Relaxed structures from a DFT study of N on As's site at the B core of the 90° Shockley partial in BAs (F-43m)

They can include metastable forms and reference structures, such as a clean host or a free molecule. Learned potentials proposed many of the starting structures, and made any amorphous part.

The defect in the dipole's cell (As287B288N, charge -2), relaxed in r2SCAN:
576
Lattice="16.5858 -16.6472 0.0114 18.557 16.6472 -0.0169 0 0 13.5337" pbc="T T T"
As 17.336 -14.206 0.029
B 19.249 -13.498 0.027
As 13.283 -11.445 0.025
As 19.158 -11.428 0.02
B 15.237 -10.739 0.024
B 21.077 -10.714 0.015
As 9.279 -8.672 0.028
As 15.203 -8.656 0.021
As 21.044 -8.659 0.012
B 17.162 -7.966 0.018
B 11.247 -7.939 0.024
As 17.18 -5.889 0.02
As 22.984 -5.928 0.004
As 11.257 -5.813 0.02
B 24.922 -5.273 0.014
B 7.262 -5.16 0.021
B 13.26 -5.167 0.019
B 19.145 -5.203 0.015
As 24.953 -3.231 0.017
As 30.629 -3.201 0.005
As 7.193 -3.07 0.022
As 13.345 -3.085 0.014
As 19.226 -3.127 0.018
B 3.213 -2.431 0.029
B 15.349 -2.414 0.02
B 21.198 -2.448 0.009
As 32.314 -0.373 0.02
B 17.529 0.349 0.032
B 30.34 0.29 0.025
B 0.999 0.353 0.038
As 17.781 2.42 0.019
As 29.982 2.365 0.025
As 6.495 2.485 -0.001
As 12.085 2.591 0.006
B 25.818 3.017 0.007
B 19.775 3.113 0.016
B 31.928 3.121 0.018
B 14.015 3.19 0.003
As 25.845 5.133 0.005
As 14.079 5.236 0.003
As 19.885 5.19 0.012
B 27.839 5.846 0.01
B 16.02 5.909 0.005
B 21.871 5.874 0.013
As 16.051 7.969 0.005
As 21.905 7.961 0.011
B 12.194 8.632 -0.001
B 17.992 8.663 0.005
B 23.876 8.657 0.013
As 12.184 10.666 0.006
As 17.974 10.734 0.004
As 23.861 10.756 0.01
B 14.098 11.388 -0.004
B 19.913 11.434 0.006
As 19.836 13.509 0.006
B 15.934 14.185 0.002
B 26.88 -2.602 0.05
As 2.996 -0.34 0.065
As 15.523 -0.339 0.052
B 6.74 0.4 0.061
As 27.084 -0.591 0.194
B 11.65 0.596 0.163
B 10.028 0.727 0.554
As 9.351 2.488 1.516
B 7.374 5.951 1.646
As 14.414 -14.215 1.717
B 16.34 -13.501 1.718
As 16.241 -11.428 1.713
As 22.053 -11.413 1.698
B 12.254 -10.78 1.715
B 18.178 -10.731 1.71
As 12.233 -8.664 1.711
As 18.142 -8.659 1.708
As 23.938 -8.659 1.68
B 14.21 -7.964 1.714
B 20.085 -7.962 1.704
B 25.873 -7.999 1.695
B 8.292 -7.948 1.719
As 25.87 -5.968 1.703
As 14.227 -5.869 1.716
As 20.102 -5.896 1.705
As 8.289 -5.811 1.718
B 27.809 -5.34 1.716
B 16.212 -5.192 1.713
B 22.051 -5.214 1.698
B 10.259 -5.046 1.703
As 27.809 -3.327 1.728
As 4.241 -3.103 1.722
As 16.292 -3.111 1.717
As 22.124 -3.144 1.705
As 10.303 -2.872 1.654
B 29.692 -2.563 1.712
B 24.078 -2.481 1.707
B 6.193 -2.368 1.744
B 18.283 -2.427 1.711
B 12.37 -2.347 1.663
As 29.426 -0.532 1.725
As 18.474 -0.353 1.71
As 24.255 -0.404 1.714
B 20.487 0.335 1.699
B 33.251 0.346 1.698
As 26.735 2.305 1.725
As 3.655 2.449 1.711
As 14.872 2.437 1.71
As 20.741 2.405 1.7
B 28.871 2.97 1.708
B 16.844 3.121 1.708
B 22.78 3.07 1.704
B 5.543 3.172 1.699
B 11.178 3.299 1.681
As 28.828 5.112 1.703
As 16.955 5.195 1.7
As 22.857 5.163 1.701
As 11.202 5.305 1.687
B 24.86 5.835 1.712
B 13.138 5.932 1.694
B 18.92 5.889 1.7
As 13.157 7.97 1.697
As 18.962 7.966 1.698
As 24.879 7.96 1.705
B 15.087 8.659 1.695
B 20.922 8.663 1.7
As 15.07 10.716 1.695
As 20.909 10.746 1.7
B 16.992 11.422 1.695
B 22.863 11.459 1.702
As 16.919 13.491 1.693
B 18.831 14.2 1.695
As 18.63 16.293 1.699
As 12.546 -0.288 1.806
B 26.198 0.278 1.766
B 3.976 0.372 1.767
B 14.58 0.369 1.754
As 6.046 -0.278 1.851
B 8.379 3.23 3.268
As 8.349 5.268 3.31
As 17.342 -14.204 3.409
B 19.254 -13.492 3.408
As 13.287 -11.446 3.403
As 19.161 -11.425 3.4
B 15.24 -10.739 3.403
B 21.083 -10.723 3.391
As 9.278 -8.679 3.405
As 15.206 -8.657 3.401
As 21.049 -8.662 3.391
B 17.164 -7.966 3.399
B 22.981 -7.971 3.376
B 11.244 -7.941 3.395
As 17.184 -5.89 3.399
As 22.99 -5.921 3.389
As 11.25 -5.812 3.387
B 24.929 -5.263 3.39
B 19.146 -5.199 3.396
B 7.316 -5.07 3.413
B 13.247 -5.148 3.405
As 24.961 -3.218 3.404
As 30.644 -3.204 3.407
As 13.296 -3.05 3.416
As 19.232 -3.126 3.398
As 7.314 -2.905 3.418
B 26.892 -2.596 3.414
B 3.2 -2.435 3.408
B 15.324 -2.407 3.409
B 21.198 -2.44 3.397
B 9.639 -1.88 3.394
As 27.122 -0.586 3.357
As 21.394 -0.367 3.401
As 32.352 -0.368 3.388
As 2.987 -0.342 3.416
As 15.501 -0.334 3.44
B 23.375 0.282 3.433
B 30.388 0.296 3.364
B 1.01 0.355 3.399
B 17.526 0.351 3.408
As 23.723 2.349 3.42
As 11.955 2.421 3.374
As 17.783 2.422 3.395
As 29.991 2.366 3.384
As 6.515 2.494 3.397
B 25.813 2.992 3.444
B 13.93 3.112 3.392
B 19.78 3.113 3.39
B 31.935 3.122 3.385
As 25.844 5.117 3.421
As 14.043 5.192 3.387
As 19.889 5.193 3.389
B 27.838 5.838 3.398
B 15.998 5.882 3.389
B 21.877 5.879 3.389
B 10.257 5.966 3.373
As 10.253 7.993 3.382
As 16.04 7.951 3.387
As 21.914 7.973 3.389
B 12.196 8.64 3.392
B 17.985 8.653 3.389
B 23.892 8.681 3.393
As 12.189 10.673 3.4
As 17.97 10.726 3.387
As 23.892 10.8 3.392
B 14.106 11.387 3.395
B 19.907 11.427 3.389
As 19.83 13.503 3.387
B 15.948 14.187 3.387
N 9.919 -0.385 3.507
B 11.361 0.198 3.49
B 7.055 0.473 3.64
B 8.795 0.329 4.29
As 9.244 2.44 4.917
B 7.383 5.941 5.022
As 14.407 -14.218 5.1
B 16.337 -13.505 5.1
As 16.239 -11.431 5.096
As 22.053 -11.405 5.083
B 12.278 -10.749 5.093
B 18.176 -10.734 5.092
As 12.248 -8.651 5.086
As 18.138 -8.662 5.09
As 23.945 -8.658 5.059
B 8.287 -7.961 5.095
B 14.218 -7.957 5.09
B 20.079 -7.968 5.082
B 25.876 -7.978 5.079
As 14.235 -5.869 5.09
As 20.095 -5.905 5.085
As 25.875 -5.943 5.087
As 8.289 -5.833 5.093
B 27.813 -5.294 5.102
B 16.216 -5.192 5.089
B 22.037 -5.223 5.08
B 10.268 -5.102 5.077
As 27.807 -3.26 5.112
As 22.111 -3.167 5.087
As 4.222 -3.121 5.097
As 16.298 -3.115 5.09
As 10.309 -2.973 5.086
B 24.043 -2.497 5.091
B 29.68 -2.501 5.09
B 6.152 -2.376 5.091
B 18.284 -2.426 5.085
As 24.351 -0.474 5.099
As 18.469 -0.351 5.086
As 29.556 -0.399 5.077
As 5.855 -0.294 5.145
B 20.449 0.341 5.077
B 33.276 0.346 5.082
B 3.888 0.371 5.108
B 14.522 0.371 5.134
As 26.979 2.309 5.112
As 14.862 2.433 5.087
As 20.721 2.412 5.084
As 3.653 2.456 5.085
B 16.841 3.118 5.082
B 22.743 3.092 5.085
B 28.951 3.069 5.088
B 5.545 3.19 5.08
B 11.133 3.192 5.06
As 11.181 5.239 5.061
As 16.954 5.193 5.08
As 22.843 5.174 5.084
As 28.876 5.162 5.083
B 13.12 5.904 5.078
B 18.921 5.885 5.08
B 24.844 5.85 5.09
As 13.148 7.953 5.081
As 18.961 7.962 5.08
As 24.871 7.962 5.085
B 15.085 8.641 5.079
B 20.92 8.656 5.081
As 15.074 10.696 5.078
As 20.904 10.738 5.08
B 16.994 11.418 5.08
B 22.855 11.445 5.082
As 16.928 13.491 5.078
B 18.843 14.201 5.082
As 18.663 16.296 5.084
B 12.342 -2.355 5.163
As 12.421 -0.27 5.244
B 27.549 0.271 5.162
As 8.694 -0.293 6.433
B 8.364 3.219 6.638
B 9.143 -2.339 6.715
B 23.337 0.282 6.718
As 8.335 5.259 6.702
B 10.252 5.95 6.745
As 17.341 -14.205 6.794
B 19.252 -13.497 6.788
As 13.287 -11.442 6.788
As 19.161 -11.426 6.782
B 15.24 -10.737 6.788
B 21.079 -10.711 6.77
As 9.278 -8.683 6.787
As 15.203 -8.655 6.785
As 21.046 -8.655 6.771
B 11.251 -7.961 6.776
B 17.162 -7.966 6.782
B 22.98 -7.969 6.754
As 17.179 -5.89 6.783
As 22.988 -5.919 6.766
As 11.267 -5.849 6.762
B 24.93 -5.261 6.782
B 7.256 -5.172 6.788
B 13.264 -5.178 6.787
B 19.141 -5.202 6.777
As 24.955 -3.216 6.783
As 30.645 -3.217 6.767
As 7.193 -3.084 6.78
As 13.352 -3.095 6.795
As 19.22 -3.128 6.779
B 26.894 -2.594 6.826
B 3.217 -2.43 6.798
B 15.354 -2.418 6.786
B 21.183 -2.442 6.77
As 21.36 -0.367 6.767
As 32.371 -0.372 6.771
As 3.021 -0.337 6.828
As 15.543 -0.342 6.782
B 17.533 0.348 6.77
B 30.428 0.301 6.76
B 1.023 0.355 6.809
B 6.766 0.384 6.834
As 23.711 2.348 6.755
As 17.78 2.42 6.775
As 29.998 2.369 6.785
As 6.503 2.474 6.769
As 12.063 2.549 6.787
B 25.809 2.981 6.767
B 19.771 3.114 6.774
B 31.94 3.127 6.782
B 13.996 3.176 6.777
As 25.841 5.111 6.767
As 14.075 5.227 6.772
As 19.883 5.19 6.775
B 27.834 5.835 6.77
B 16.017 5.904 6.773
B 21.868 5.872 6.777
As 10.251 7.982 6.753
As 16.051 7.965 6.773
As 21.902 7.958 6.776
B 12.191 8.642 6.771
B 17.993 8.661 6.772
B 23.873 8.651 6.778
As 12.183 10.683 6.78
As 17.976 10.732 6.772
As 23.858 10.748 6.775
B 14.106 11.38 6.763
B 19.915 11.433 6.774
As 19.84 13.509 6.777
B 15.947 14.182 6.769
As 27.116 -0.593 7.022
B 11.597 0.563 7.073
B 9.957 0.552 7.776
As 29.439 -0.539 8.326
As 9.332 2.53 8.289
As 23.936 -8.656 8.437
B 10.281 -5.13 8.436
As 10.306 -3.02 8.388
As 24.171 -0.404 8.436
B 5.523 3.193 8.447
B 11.178 3.307 8.444
B 7.369 5.957 8.396
As 14.412 -14.214 8.484
B 16.339 -13.502 8.484
As 16.24 -11.429 8.479
As 22.045 -11.401 8.454
B 12.253 -10.784 8.479
B 18.177 -10.732 8.474
As 12.234 -8.671 8.475
As 18.139 -8.661 8.472
B 8.288 -7.968 8.481
B 14.211 -7.972 8.481
B 20.081 -7.966 8.466
B 25.875 -8.001 8.456
As 25.872 -5.974 8.463
As 14.229 -5.88 8.482
As 20.094 -5.901 8.468
As 8.29 -5.843 8.473
B 27.802 -5.315 8.499
B 16.211 -5.197 8.478
B 22.042 -5.222 8.461
As 27.793 -3.287 8.523
As 22.103 -3.153 8.462
As 4.245 -3.106 8.492
As 16.295 -3.116 8.482
B 29.694 -2.565 8.458
B 24.053 -2.492 8.471
B 6.202 -2.369 8.503
B 12.388 -2.359 8.462
B 18.278 -2.43 8.474
As 18.446 -0.353 8.474
As 12.728 -0.285 8.535
B 20.427 0.336 8.456
B 33.247 0.346 8.469
B 3.974 0.373 8.537
B 14.688 0.363 8.496
As 26.722 2.295 8.506
As 14.898 2.439 8.468
As 20.723 2.406 8.466
As 3.647 2.452 8.474
B 28.869 2.972 8.468
B 16.858 3.125 8.471
B 22.763 3.075 8.463
As 28.823 5.111 8.463
As 16.962 5.198 8.465
As 22.849 5.163 8.467
As 11.205 5.311 8.452
B 24.855 5.823 8.473
B 13.142 5.938 8.459
B 18.924 5.891 8.466
As 24.875 7.947 8.468
As 13.159 7.974 8.463
As 18.964 7.967 8.466
B 15.09 8.66 8.463
B 20.923 8.662 8.466
As 15.072 10.716 8.464
As 20.909 10.745 8.467
B 16.994 11.421 8.464
B 22.864 11.454 8.468
As 16.921 13.49 8.462
B 18.833 14.2 8.466
As 18.633 16.293 8.471
As 6.034 -0.27 8.62
B 26.149 0.267 8.593
As 9.858 -0.244 9.788
B 8.348 3.28 9.998
B 22.972 -7.989 10.14
B 24.911 -5.315 10.15
B 9.409 -2.301 10.08
As 32.281 -0.379 10.126
B 23.289 0.29 10.133
B 30.252 0.3 10.102
As 29.966 2.375 10.146
As 12.03 2.487 10.13
As 14.065 5.21 10.15
As 8.333 5.299 10.071
B 10.251 5.974 10.134
As 10.251 7.996 10.146
B 15.934 14.184 10.149
As 17.335 -14.205 10.177
B 19.245 -13.493 10.174
As 13.279 -11.448 10.172
As 19.155 -11.427 10.166
B 15.237 -10.745 10.17
B 21.075 -10.724 10.156
As 9.277 -8.686 10.171
As 15.202 -8.663 10.17
As 21.04 -8.668 10.156
B 11.248 -7.953 10.166
B 17.161 -7.971 10.166
As 17.179 -5.894 10.167
As 22.972 -5.946 10.15
As 11.257 -5.836 10.154
B 13.252 -5.164 10.175
B 19.14 -5.206 10.163
B 7.309 -5.111 10.174
As 24.919 -3.295 10.152
As 30.63 -3.197 10.172
As 13.313 -3.068 10.18
As 19.219 -3.132 10.163
As 7.299 -2.974 10.169
B 26.82 -2.597 10.223
B 3.199 -2.434 10.175
B 15.341 -2.41 10.179
B 21.179 -2.449 10.158
As 21.327 -0.371 10.153
As 2.972 -0.342 10.185
As 15.551 -0.336 10.21
B 17.543 0.35 10.188
B 0.994 0.354 10.171
B 11.795 0.402 10.203
As 17.791 2.423 10.164
As 23.7 2.354 10.181
As 6.468 2.559 10.152
B 25.805 2.999 10.216
B 13.979 3.145 10.155
B 19.78 3.116 10.16
B 31.925 3.117 10.152
As 25.837 5.119 10.188
As 19.889 5.194 10.158
B 27.835 5.834 10.164
B 16.012 5.894 10.156
B 21.875 5.879 10.157
As 16.046 7.959 10.154
As 21.912 7.97 10.157
B 12.195 8.641 10.156
B 17.989 8.657 10.157
B 23.89 8.671 10.157
As 12.186 10.673 10.169
As 17.971 10.729 10.156
As 23.887 10.783 10.156
B 14.099 11.393 10.159
B 19.908 11.428 10.157
As 19.829 13.503 10.156
As 26.506 -0.588 10.444
B 6.911 0.562 10.431
B 8.554 0.559 11.111
As 24.237 -0.56 11.719
As 9.191 2.524 11.671
As 23.939 -8.66 11.831
B 25.873 -7.987 11.847
B 22.031 -5.245 11.845
As 22.082 -3.19 11.847
As 10.299 -2.997 11.83
B 24.023 -2.577 11.837
As 29.462 -0.406 11.84
B 33.203 0.341 11.843
B 11.132 3.192 11.81
As 11.176 5.247 11.819
As 16.962 5.198 11.849
B 7.376 5.945 11.795
B 13.123 5.903 11.839
As 13.148 7.95 11.843
As 18.963 7.964 11.849
B 15.084 8.646 11.845
B 20.922 8.657 11.85
As 15.069 10.704 11.845
As 20.905 10.739 11.848
B 16.99 11.422 11.846
B 22.858 11.443 11.848
As 16.917 13.496 11.845
B 18.833 14.201 11.847
As 18.623 16.292 11.845
As 14.39 -14.22 11.867
B 16.327 -13.51 11.869
As 16.233 -11.436 11.865
As 22.041 -11.392 11.856
B 12.275 -10.746 11.867
B 18.172 -10.739 11.861
As 18.134 -8.667 11.859
As 12.246 -8.645 11.863
B 8.289 -7.966 11.865
B 14.219 -7.96 11.861
B 20.076 -7.977 11.852
As 25.869 -5.958 11.855
As 14.235 -5.873 11.862
As 20.087 -5.914 11.854
As 8.291 -5.841 11.864
B 27.806 -5.307 11.866
B 16.216 -5.193 11.861
B 10.274 -5.116 11.852
As 27.786 -3.275 11.886
As 4.226 -3.123 11.859
As 16.303 -3.115 11.864
B 29.649 -2.499 11.854
B 6.163 -2.369 11.858
B 18.288 -2.428 11.86
B 12.348 -2.348 11.891
As 18.467 -0.352 11.876
As 5.796 -0.284 11.923
B 20.451 0.342 11.858
B 3.847 0.371 11.887
B 14.586 0.371 11.907
As 26.972 2.341 11.893
As 14.889 2.442 11.854
As 20.72 2.413 11.856
As 3.64 2.459 11.856
B 16.857 3.122 11.853
B 22.742 3.092 11.855
B 28.946 3.08 11.861
B 5.524 3.212 11.853
As 22.843 5.177 11.853
As 28.874 5.169 11.854
B 18.926 5.888 11.85
B 24.843 5.856 11.86
As 24.871 7.964 11.853
As 12.539 -0.26 11.971
B 27.49 0.295 11.968
As 8.643 -0.279 13.093
B 8.355 3.236 13.418
B 22.978 -7.975 13.528
B 9.149 -2.306 13.459
As 21.417 -0.375 13.514
B 23.456 0.298 13.502
As 23.741 2.366 13.517
As 8.331 5.271 13.483
B 10.251 5.949 13.514
As 10.25 7.981 13.523
